Computed values

When a Zn atom (bonded to 4 O at 1.91 to 2.01 Å) in amorphous In-Zn mixed oxide with a molar In-to-Zn ratio of 1:2 (defect-free, quenched sample 5) is calculated with HSE06 on r²SCAN geometries (remark: such values missed their lab check; a learned potential made the glass), the QCC C_Q for Zn-67 is -19.7 MHz. We ran r2SCAN on a Zn atom (bonded to 4 O at 1.95 to 2.03 Å) in amorphous In-Zn mixed oxide with a molar In-to-Zn ratio of 1:3 (defect-free, quenched sample 5) (remark: such values missed their lab check; a learned potential made the glass; the sign means little, as η is near 1) and found that its QCC C_Q for Zn-67 is 13.5 MHz and its asymmetry parameter η of the electric field gradient tensor is 0.98. When a Zn atom (bonded to 4 O; 3.82 Å from the defect) at an O vacancy (charge 0; the missing O was bonded to 4 Zn; nearest metals Zn at 1.6 Å, Zn at 1.8 Å, Zn at 1.8 Å, Zn at 2.2 Å and Zn at 2.7 Å) in amorphous In-Zn mixed oxide with a molar In-to-Zn ratio of 1:5 is calculated with r2SCAN (remark: such values missed their lab check; a learned potential made the glass; it may ionize in a larger cell; the sign means little, as η is near 1), the QCC C_Q for Zn-67 is -22.8 MHz and the asymmetry parameter η of the electric field gradient tensor is 0.91. When a Zn atom (bonded to 4 O; 3.27 Å from the defect) at an O vacancy (charge +2; the missing O was bonded to 2 Ga and 1 Zn; nearest metals Zn at 1.9 Å, Ga at 1.9 Å, Ga at 3.0 Å, Zn at 3.3 Å and Ga at 3.5 Å) in amorphous Ga-Zn mixed oxide with a molar Ga-to-Zn ratio of 2:1 is calculated with LAK on r²SCAN geometries (remark: such values missed their lab check; a learned potential made the glass), the QCC C_Q for Zn-67 is 26.2 MHz. When a Zn atom (bonded to 5 O; 3.07 Å from the defect) at interstitial H (charge +1; as a hydroxyl; nearest metals Zn at 2.4 Å, In at 2.5 Å, Zn at 2.5 Å, In at 2.9 Å and Zn at 3.1 Å) in amorphous In-Zn mixed oxide with a molar In-to-Zn ratio of 2:1 is calculated with r2SCAN (remark: such values missed their lab check; a learned potential made the glass; the sign means little, as η is near 1), the QCC C_Q for Zn-67 is -16.9 MHz and the asymmetry parameter η of the electric field gradient tensor is 0.92. We ran LAK on r²SCAN geometries on a Zn atom (bonded to 4 O; 3.29 Å from the defect) at interstitial H (charge +1; as a hydroxyl; nearest metals Ga at 2.5 Å, In at 2.7 Å, In at 3.0 Å, Zn at 3.0 Å and Ga at 3.1 Å) in amorphous In-Ga-Zn oxide (In:Ga:Zn = 1:2:1) (remark: such values missed their lab check; a learned potential made the glass) and found that its QCC C_Q for Zn-67 is 29.3 MHz. When a Zn atom (bonded to 5 O; 3.39 Å from the defect) at an O vacancy holding one H (charge +1; as H on metal; the missing O was bonded to 2 In and 1 Ga; nearest metals In at 2.1 Å, In at 2.3 Å, Ga at 2.7 Å, Zn at 3.0 Å and Ga at 3.2 Å) in amorphous multicomponent oxide with In, Ga and Zn cations in a mole ratio of 2:1:3 is calculated with r2SCAN (remark: such values missed their lab check; a learned potential made the glass; includes a lasting rearrangement of the glass), the QCC C_Q for Zn-67 is 10.9 MHz and the asymmetry parameter η of the electric field gradient tensor is 0.70. We ran LAK on r²SCAN geometries on a Zn atom (neighbours O at 1.90, 1.94 and 2.14 Å; H at 1.62 Å; nearest metal Ga at 3.05 Å; 1.62 Å from the defect) at interstitial H (charge -1; as H on metal; nearest metals Zn at 1.6 Å, In at 1.9 Å, Zn at 2.5 Å, Ga at 3.5 Å and Ga at 3.5 Å) in amorphous InGaZnO4 (remark: such values missed their lab check; a learned potential made the glass; usually not the lowest form at this charge) and found that its QCC C_Q for Zn-67 is 29.3 MHz and its asymmetry parameter η of the electric field gradient tensor is 0.59. When a Zn atom (bonded to 5 O at 2.03 to 2.22 Å) in amorphous In-Ga-Zn oxide (In:Ga:Zn = 3:1:1) (defect-free, quenched sample 6) is calculated with HSE06 on r²SCAN geometries (remark: such values missed their lab check; a learned potential made the glass), the QCC C_Q for Zn-67 is 16.3 MHz. When a Zn atom (bonded to 4 O; 2.46 Å from the defect) at interstitial H (charge +1; as a hydroxyl; nearest metals Zn at 2.5 Å, Zn at 2.5 Å, Ga at 2.7 Å, Zn at 2.9 Å and Zn at 3.3 Å) in amorphous Ga-Zn mixed oxide with a molar Ga-to-Zn ratio of 1:5 is calculated with HSE06 on r²SCAN geometries (remark: such values missed their lab check; a learned potential made the glass), the QCC C_Q for Zn-67 is -14.7 MHz. When a Zn atom (bonded to 4 O; 2.65 Å from the defect) at interstitial H (charge -1; as a hydroxyl; nearest metals Zn at 2.2 Å, Zn at 2.4 Å, Zn at 2.5 Å, Zn at 2.6 Å and Zn at 2.7 Å) in amorphous Ga-Zn oxide (Ga:Zn = 1:2) is calculated with HSE06 on r²SCAN geometries (remark: such values missed their lab check; a learned potential made the glass; metals trap two of the electrons, and in HSE06 such forms are almost never as stable as charge +1; includes a lasting rearrangement of the glass), the QCC C_Q for Zn-67 is 18.4 MHz. We ran r2SCAN on a Zn atom (bonded to 4 O; 3.18 Å from the defect) at an O vacancy (charge +2; the missing O was bonded to 1 Ga and 3 Zn; nearest metals Zn at 2.0 Å, Zn at 2.0 Å, Ga at 2.2 Å, Zn at 2.8 Å and Ga at 3.0 Å) in amorphous multicomponent oxide with In, Ga and Zn cations in a mole ratio of 1:3:6 (remark: such values missed their lab check; a learned potential made the glass; includes a lasting rearrangement of the glass) and found that its QCC C_Q for Zn-67 is -19.0 MHz and its asymmetry parameter η of the electric field gradient tensor is 0.57. We ran r2SCAN on a Zn atom (bonded to 4 O at 1.92 to 2.11 Å) in amorphous multicomponent oxide with In, Ga and Zn cations in a mole ratio of 5:1:6 (defect-free, quenched sample 5) (remark: such values missed their lab check; a learned potential made the glass) and found that its QCC C_Q for Zn-67 is 30.6 MHz and its asymmetry parameter η of the electric field gradient tensor is 0.28. We ran LAK on r²SCAN geometries on a Zn atom (bonded to 4 O; 3.48 Å from the defect) at interstitial H (charge +1; as a hydroxyl; nearest metals Ga at 2.4 Å, Ga at 2.4 Å, Ga at 2.8 Å, Ga at 3.0 Å and Ga at 3.1 Å) in amorphous Ga-Zn oxide (Ga:Zn = 5:1) (remark: such values missed their lab check; a learned potential made the glass) and found that its QCC C_Q for Zn-67 is 36.6 MHz. When a Zn atom (neighbours O at 1.93, 1.99, 2.01 and 2.05 Å; nearest metal Zn at 3.16 Å; 2.34 Å from the defect) at interstitial H (charge +1; as a hydroxyl; nearest metals Zn at 2.3 Å, Ga at 2.6 Å, Ga at 2.6 Å, Zn at 2.6 Å and Zn at 2.7 Å) in amorphous Ga-Zn mixed oxide with a molar Ga-to-Zn ratio of 1:1 is calculated with LAK on r²SCAN geometries (remark: such values missed their lab check; a learned potential made the glass; the sign means little, as η is near 1), the QCC C_Q for Zn-67 is 12.4 MHz and the asymmetry parameter η of the electric field gradient tensor is 0.87. We ran LAK on r²SCAN geometries on a Zn atom (bonded to 4 O; 3.35 Å from the defect) at an O vacancy with one H 2.1 Å away (charge -1; as H on metal; the missing O was bonded to 1 Ga and 2 Zn; the metals nearest to the vacant site are Ga at 1.5 Å, Zn at 1.6 Å, Zn at 1.9 Å, Ga at 3.3 Å and Zn at 3.4 Å) in amorphous multicomponent oxide with In, Ga and Zn cations in a mole ratio of 1:1:4 (remark: such values missed their lab check; a learned potential made the glass; it may ionize in a larger cell; metals trap two of the electrons, and in HSE06 such forms are almost never as stable as charge +1) and found that its QCC C_Q for Zn-67 is -16.1 MHz. We ran r2SCAN on a Zn atom (bonded to 4 O at 1.93 to 2.00 Å) in amorphous multicomponent oxide with In, Ga and Zn cations in a mole ratio of 1:4:1 (defect-free, quenched sample 4) (remark: such values missed their lab check; a learned potential made the glass) and found that its QCC C_Q for Zn-67 is -19.0 MHz and its asymmetry parameter η of the electric field gradient tensor is 0.26. We ran HSE06 on r²SCAN geometries on a Zn atom (bonded to 5 O; 3.89 Å from the defect) at an O vacancy (charge 0; the missing O was bonded to 1 In, 1 Ga and 1 Zn; nearest metals Zn at 2.1 Å, In at 2.3 Å, Ga at 2.5 Å, Ga at 2.6 Å and Zn at 3.2 Å) in amorphous multicomponent oxide with In, Ga and Zn cations in a mole ratio of 3:2:1 (remark: such values missed their lab check; a learned potential made the glass) and found that its QCC C_Q for Zn-67 is -19.1 MHz. When a Zn atom (bonded to 5 O; 3.43 Å from the defect) at an O vacancy holding one H (charge -1; as H on metal; the missing O was bonded to 3 In and 1 Zn; nearest metals In at 2.0 Å, In at 2.0 Å, Zn at 2.3 Å, In at 2.5 Å and In at 3.7 Å) in amorphous multicomponent oxide with In, Ga and Zn cations in a mole ratio of 5:1:3 is calculated with r2SCAN (remark: such values missed their lab check; a learned potential made the glass; it may ionize in a larger cell; metals trap two of the electrons, and in HSE06 such forms are almost never as stable as charge +1), the QCC C_Q for Zn-67 is 12.7 MHz and the asymmetry parameter η of the electric field gradient tensor is 0.34. We ran r2SCAN on a Zn atom (bonded to 4 O; 2.82 Å from the defect) at interstitial H (charge -1; as a hydroxyl; nearest metals In at 2.5 Å, In at 2.5 Å, In at 2.7 Å, Zn at 2.8 Å and In at 2.9 Å) in amorphous In-Zn mixed oxide with a molar In-to-Zn ratio of 1:1 (remark: such values missed their lab check; a learned potential made the glass; it may ionize in a larger cell; metals trap two of the electrons, and in HSE06 such forms are almost never as stable as charge +1; the sign means little, as η is near 1) and found that its QCC C_Q for Zn-67 is 18.4 MHz and its asymmetry parameter η of the electric field gradient tensor is 0.90.